Simulation summary

LDA + Kubo-Greenwood on PBEsol geometries gives randomly placed Si atoms on Al sites in copper dialuminide (CuAl₂) (space group I4/mcm) (Al-site fraction 18%, overall site fraction 11.9/100, no phonons, direction-averaged) a residual resistivity of 12.2 μΩ cm and a residual resistivity per defect concentration of 1.0 μΩ cm per % of sites.
HSE06 ΔSCF on r2SCAN+rVV10 geometries predicts that a Zn atom (in CH3Zn; bonded to C, and to 2 O of the surface) of the adsorbed product of the step O-H* + ZnMe2 → O-ZnMe* + CH4 on hydroxylated wurtzite ZnO(0001), with 5.6 bridging OH per nm² (coverage 0.92 per nm²) (remark: its lab check passed, but had no case like this; the slab has an unscreened polarization field; the slab's own field lowers the top's lines by roughly 0.2 eV against the substrate's; its calibration, in a metal, may not carry over; the product may have lower forms) has a core-level Zn 2p3/2 binding energy (from the vacuum level of the adsorbate-free surface, calibrated to one measured line) of 1024.92 eV.
r2SCAN+rVV10 predicts that the reaction O-Zr(NMe2)3* + H2O → O-Zr(NMe2)2(OH)* + HNMe2 (co-reactant's ligand exchange; following O-H* + Zr(NMe2)4 → O-Zr(NMe2)3* + HNMe2; the grafted Zr is bonded to two O and one OH of the surface) on (001) surface of monoclinic HfO₂, hydroxylated with 7.6 bridging OH per nm² (computational cell spanning 1.06 nm^2) (remark: not checked against measurements) has an adsorption energy before reaction (negative if bound) of -1.08 eV, a reaction energy (from the separated reactants to the separated products) of -0.48 eV, a reaction energy (from the separated reactants to the separated products, at the best site found) of -1.01 eV, a reaction energy (from the separated reactants to the adsorbed products, before desorption) of -1.57 eV and a desorption energy of the gaseous product of 1.09 eV.
rev-vdW-DF2 predicts that atomic N on the Rh(100) surface (the most weakly bound atom of an adsorbed layer of 10.4 N atoms/nm² (6 per cell), with the others left on the surface, most stable site) (remark: metastable, as a structure with two adatoms bonded lies lower) has a vibrational frequency of N in the fixed host (lowest of three modes) of 445 cm⁻¹, a vibrational frequency of N in the fixed host (middle of three modes) of 523 cm⁻¹ and a vibrational frequency of N in the fixed host (highest of three modes) of 532 cm⁻¹.
r2SCAN with a full core hole gives an O atom (of a hydroxyl; neighbours Ga at 2.02 Å (which has 6 O), Zn at 2.08 Å (4 O); H at 0.987 Å; 0.99 Å from the defect) at interstitial H (charge +1; as a hydroxyl; nearest metals Zn at 2.3 Å, Ga at 2.5 Å, Ga at 2.6 Å, In at 2.6 Å and In at 2.9 Å) in amorphous 2:1:3 indium-gallium-zinc oxide (broadened by 1 eV, energy scale aligned to the experimental peak of ZnO) (remark: such values missed their lab check; a learned potential made the glass) an onset of the O K-edge absorption (where the cross-section reaches 0.25 Mb) of 533.54 eV, a centroid of the O K-edge absorption (over 528 to 548 eV) of 539.20 eV, a peak energy of the O K-edge absorption (1st of 2 peaks) of 537.1 eV and a peak energy of the O K-edge absorption (2nd of 2 peaks) of 540.6 eV.
ωB97M-V/C-PCM//B3LYP-D4 predicts that the aqueous cleavage of the In-N bond of In(OH)2(H2O)-NHIn(OH)2(H2O) (a cluster model of InN) by water (3 further explicit waters, in pure water, hydrolysis) (remark: this method missed its lab check; the change with temperature is unreliable; the metal has fewer neighbors than in many solids, so may react far more easily than its film; the metal may hold too few waters; ωB97M-V's barriers on metals are below measured ones; forms with a further bridge, which can be much lower, were left out) has a log10 of the Eyring rate per bond in s⁻¹ (80 °C, in pure water) of 4.5 and a log10 of the Eyring rate per bond in s⁻¹ (160 °C, in pure water) of 5.9.
rev-vdW-DF2 gives SiHCl₃ adsorbed on the CO-precovered (8.6 nm⁻²), Ni/Si-terminated NiSi(111) surface (periodic surface cell of 1.16 square nanometres) (remark: the surface itself rearranges) a longest Cl-Si bond length within the adsorbate of 2.07 Å and a Si-H bond length within the adsorbate of 1.47 Å.
LAK on r2SCAN geometries predicts that an In atom (bonded to 5 O; to 6 O without the defect; 3.44 Å from the defect) at an O vacancy holding one H (charge -1; as H on metal; the missing O was bonded to 2 In and 2 Ga; nearest metals Ga at 1.7 Å, Ga at 1.9 Å, In at 2.9 Å, In at 3.4 Å and In at 3.4 Å) in amorphous 3:2:1 indium-gallium-zinc oxide (remark: such values missed their lab check, which had only other elements; a learned potential made the glass; it may ionize in a larger cell; metals trap two of the electrons, and in HSE06 such forms are almost never as stable as charge +1; includes a lasting rearrangement of the glass; the sign means little, as η is near 1) has a quadrupole coupling C_Q of ¹¹⁵In of -281 MHz.
RPBE on r2SCAN geometries predicts that ruthenium in an interstitial position in titanium monosilicide (TiSi) (space group Pnma) (remark: not checked against measurements) has a solution energy (against bulk Ru) of 3.19 eV.
detailed balance with unit sticking on optB88-vdW//rev-vdW-DF2 gives Al(hfac)(CH3)2 adsorbed on Al/Cu-terminated η2-CuAl(001) (axes b < c < a) (hfac: hexafluoroacetylacetonate) (remark: the same calculation in rev-vdW-DF2 missed its lab check on binding energies) a log10 of the desorption rate constant in s⁻¹ (200 °C) of -12.1, a log10 of the desorption rate constant in s⁻¹ (300 °C) of -6.4 and a log10 of the desorption rate constant in s⁻¹ (400 °C) of -2.5.
harmonic transition-state theory on rev-vdW-DF2 predicts that the reaction Mo(NH3)(CO)6* → Mo(CO)6* + NH3* on Mo/N-terminated β-Mo2N(001) (remark: this method missed its lab check on barriers; only an estimate, as no saddle converged) has a log10 of the forward rate constant in s⁻¹ (200 °C) of 9.0, a log10 of the forward rate constant in s⁻¹ (300 °C) of 10.1 and a log10 of the forward rate constant in s⁻¹ (400 °C) of 10.9.
r²SCAN gives interstitial H in zinc-blende GaSb (space group F-43m) (charge +1, C3v symmetry) a bond length H-Sb (at the defect, 64-site cell, one k-point) of 1.770 Å and a net spin moment of 0 μB.
LAK on r2SCAN geometries gives an In atom (bonded to 6 O; 2.50 Å from the defect) at interstitial H (charge -1; as a hydroxyl; nearest metals Ga at 2.4 Å, In at 2.5 Å, Ga at 2.7 Å, Zn at 2.7 Å and In at 2.7 Å) in amorphous In-Ga-Zn oxide (In:Ga:Zn = 2:1:1) (remark: such values missed their lab check, which had only other elements; a learned potential made the glass; metals trap two of the electrons, and in HSE06 such forms are almost never as stable as charge +1; includes a lasting rearrangement of the glass) a quadrupole coupling C_Q of ¹¹⁵In of -73 MHz.
r2SCAN ΔSCF on HSE06 geometries gives a Hf atom (bonded to 5 O at 1.91 to 2.18 Å; 3.5 Å from the defect's centre; 2.8 Å into the amorphous Hf0.5Zr0.5O2 from the SiO2/Hf0.5Zr0.5O2 interface nearest the channel's lower face) at interstitial H (charge +1; 1.0 Å into the amorphous Hf0.5Zr0.5O2 from the SiO2/Hf0.5Zr0.5O2 interface nearest the channel's lower face) in a stack of Hf0.5Zr0.5O2/SiO2 on Si(001) (remark: atoms' shifts narrowly missed their lab check; one small model of the interface; without the defect, a final state kept from drawing electrons into an empty level; a final state kept from drawing electrons into an empty level; the frozen core made Hf's shifts 21% too large in test molecules) a core-level Hf 4f binding-energy shift (relative to the same atom without the defect) of 0.19 eV.
HSE06 gives interstitial O near the Si₂N₂O/Si(001) interface (8.2 Å into the Si from interface 1, bonded to 2 Si at charge 0) (remark: one site in one model) a net spin moment (charge state 0) of 0.00 μB, a length of the O atom's shortest bond, to Si (charge state 0) of 1.618 Å and an intrinsic atomic orbital (IAO) charge of the O atom (charge state 0) of -0.92 e.
r2SCAN ΔSCF on r2SCAN+rVV10 geometries gives an O atom (in C2H3O2; bonded to C, and to Ti of the surface; one of 2 alike) of reacted acetic acid (split into C2H3O2 (on Ti) and H (on O)) on pristine (110) facet of rutile-type TiO₂ (0.87 nm⁻² coverage) (remark: other products may be lower) a core-level O 1s binding energy (from the vacuum level of the adsorbate-free surface, calibrated to one measured line) of 537.89 eV, a core-level O 1s binding-energy shift (relative to the substrate's own line) of 1.83 eV, an initial-state part of the O 1s shift (relative to the substrate's own line) of 0.57 eV and a final-state (screening) part of the O 1s shift (relative to the substrate's own line) of 1.26 eV.
r²SCAN gives an O atom (bonded to 4 In; 2.53 Å from the defect) at an O vacancy with one H 3.9 Å away (charge -1; as H on metal; the missing O was bonded to 2 In and 1 Zn; the metals nearest to the vacant site are Ga at 1.1 Å, Zn at 1.8 Å, Zn at 2.0 Å, In at 3.3 Å and Zn at 3.4 Å) in amorphous 3:1:1 indium-gallium-zinc oxide (remark: such values missed their lab check; a learned potential made the glass; it may ionize in a larger cell; metals trap two of the electrons, and in HSE06 such forms are almost never as stable as charge +1) a quadrupole coupling C_Q of ¹⁷O of 1.98 MHz and a field-gradient asymmetry η of 0.54.
HSE06 predicts that a zinc–lithium defect pair (Zn_{Si}–Liᵢ) in silicon (Si) (charge 0, spin 1/2, about C1 symmetry, nucleus: Zn with 4 Si at 2.31 to 2.50 Å and 1 Li at 2.38 Å, part of the defect, 2.5 Å from the atom with the most spin) (remark: probably depends on the cell's size) has a quadrupole coupling eQVzz/h of ⁶⁷Zn of 29.8 MHz, a field-gradient asymmetry η of 0.85, a net spin on the atom (in its Voronoi cell) of 0.091 electrons, a net s spin on the atom (in its PAW sphere) of -0.002 electrons, a net p spin on the atom (in its PAW sphere) of 0.041 electrons and a net d spin on the atom (in its PAW sphere) of 0.009 electrons.
HSE06 predicts that substitutional iridium on the zirconium site in m-zirconium dioxide (spin-1/2 center with charge 0 and roughly C1 symmetry) has a net spin on all the Ir atoms of 0.75 electrons, a net spin on all the O atoms of 0.23 electrons and a net spin on all the Zr atoms of 0.02 electrons.
optB86b-vdW on r2SCAN geometries predicts that dissolved Sc in ditantalum nitride (Ta₂N) (space group P3̄1m) (rich limits from the elemental reference phases or the onset of spontaneous vacancy formation, neglecting secondary compound phases) (remark: the same calculation in r2SCAN missed its lab check) has an equilibrium activation energy of diffusion by Ta vacancies, from its most stable site (Ta-rich) of 6.31 eV and an equilibrium activation energy of diffusion by Ta vacancies, from its most stable site (N-rich) of 4.76 eV.
rev-vdW-DF2 gives the band of the symmetric B-O stretch of OH bonded to B (mixed with the Si-O stretch of O bonded to B and Si; motion of the slab's own bonds; one mode per cell) at the reacting site before the step B-O-H* + HfCl4 → B-O-HfCl3* + HCl (earlier: BCl3 binds at O-H and loses Cl as HCl, then H2O replaces the grafted group's Cl with OH, releasing HCl (twice)) on (101) surface of α-cristobalite SiO₂ with 4.9 Q³ silanols/nm² (slab model with a cell area of 1.6 nm²) (remark: not checked against measurements; less sure, as it couples to atoms that were held) an infrared intensity (per cell, field normal to the surface) of 0.0 km/mol.
r2SCAN-D4/SMD//B3LYP-D4 gives the aqueous cleavage of the Si-Si bond of SiH-Si at a corner of a ten-atom cage cut from silicon and capped with H, as on a (111) face (a cluster model of silicon) by OH⁻ with N(CH3)4⁺ (3 further explicit waters, etchant at 1 mol/L, its parts already together, associative path) (remark: this method missed its lab check) a Gibbs energy of the reactant complex relative to the separated reactants (25 °C) of 29.8 kJ/mol, a Gibbs energy of the first transition state relative to the separated reactants (Si-O forms, 25 °C) of 52.8 kJ/mol, a Gibbs energy of the first intermediate relative to the separated reactants (adduct, 25 °C) of 32.0 kJ/mol, a Gibbs energy of the second intermediate relative to the separated reactants (with the bond broken and a new group on the center, 25 °C) of 33.8 kJ/mol, a Gibbs energy of the third transition state relative to the separated reactants (H transfer, 25 °C) of 40.6 kJ/mol and a Gibbs energy of the product complex relative to the separated reactants (25 °C) of -39.9 kJ/mol.
PBEsol ΔSCF on r2SCAN+rVV10 geometries gives an N atom (bonded to 2 C and Si, and to Si of the surface; one of 2 alike) of intact adsorbed SiMe2(NMe2)2 on adsorbate-free β-Si₃N₄(0001) (0.67 nm⁻² coverage) (remark: not checked against measurements; the surface is metastable, as it has a lower form; at best metastable, as a reacted form is lower) a core-level N 1s binding-energy shift (relative to N bonded to 2 C and Si in gaseous SiMe2(NMe2)2) of 2.06 eV.
r2SCAN+rVV10 gives polar orthorhombic (Pca21) ZrO₂ with Al on 6.25% of the cation sites and compensating vacancies on 1.56% of the O sites, with the dopants filling adjacent cation planes in turn, normal to the polar phase's b axis (stress-free Zr₃₀Al₂O₆₃ supercell, uniform ferroelectric switching through the tetragonal phase) a volume per cation site (at the transition state) of 33.77 Å³ and a theoretical band gap (at the transition state) of 4.27 eV.